| formula | symmetry | theory | result | lab value |
|---|---|---|---|---|
| Hg<sub>2</sub>NiMn<sub>2</sub> | I4/mmm | DFT (r2SCAN) | ρ 11.21 g/cm³; cohesive energy 2.44 eV atom⁻¹; electronic density of states at the Fermi level N(E<sub>F</sub>) 0.449 per eV per atom | - |
| TaNi<sub>2</sub>Lu<sub>3</sub>O<sub>9</sub> | Cc | r²SCAN+U | ρ 8.62 g/cm³; energy above the convex hull of competing phases 77 meV atom⁻¹ | - |
| Na<sub>5</sub>CsAs<sub>2</sub> | P3m1 | DFT (r2SCAN) | ρ 2.70 g/cm³; energy above the convex hull of competing phases 32 meV atom⁻¹; cohesive energy 1.97 eV atom⁻¹ | - |
| Ti<sub>2</sub>O<sub>3</sub> | Immm | r²SCAN+U+rVV10 | ρ 4.27 g/cm³; energy above the convex hull of competing phases -41 meV atom⁻¹ | Ti2O3 (α-Al2O3 type, R-3c): density = 4.58 g/cm³ (296 K, X-ray density) |
| Ti<sub>3</sub>Fe<sub>5</sub>O<sub>12</sub> | P1 | r²SCAN+U | ρ 4.87 g/cm³; energy above the convex hull of competing phases 13 meV atom⁻¹ | - |
| Zn<sub>3</sub>Ru | Pm-3m | DFT (r2SCAN) | ρ 9.24 g/cm³; cohesive energy 2.85 eV atom⁻¹; electronic density of states at the Fermi level N(E<sub>F</sub>) 0.33 per eV per atom | - |
| Ce3Au4Si4 | Immm | DFT (r2SCAN) | ρ 9.48 g/cm³; energy above the convex hull of competing phases -9 meV atom⁻¹; cohesive energy 4.81 eV atom⁻¹; electronic density of states at the Fermi level N(E<sub>F</sub>) 0.42 per eV per atom | - |
| double perovskite RuCuLa<sub>2</sub>O<sub>6</sub> | - | DFT (r2SCAN) | ρ 7.20 g/cm³; cohesive energy 5.91 eV atom⁻¹; electronic density of states at the Fermi level N(E<sub>F</sub>) 0.112 per eV per atom | - |
| Y<sub>4</sub>Ca<sub>3</sub>Te<sub>5</sub>Cl<sub>8</sub> | C2/m | DFT (r2SCAN) | ρ 3.45 g/cm³; energy above the convex hull of competing phases 53 meV atom⁻¹; cohesive energy 4.46 eV atom⁻¹ | - |
| Na3TiF6 | P21/c | DFT (r2SCAN) | ρ 3.05 g/cm³; energy above the convex hull of competing phases -17 meV atom⁻¹; cohesive energy 4.61 eV atom⁻¹ | - |
| Co3Pt4In | P4/mmm | DFT (r2SCAN) | ρ 15.37 g/cm³; energy above the convex hull of competing phases 62 meV atom⁻¹; cohesive energy 5.13 eV atom⁻¹; electronic density of states at the Fermi level N(E<sub>F</sub>) 0.49 per eV per atom | - |
| Nb<sub>2</sub>Tm<sub>4</sub>O<sub>11</sub> | C2/m | DFT (PBE) | ρ 8.27 g/cm³; energy above the convex hull of competing phases 66 meV atom⁻¹ | - |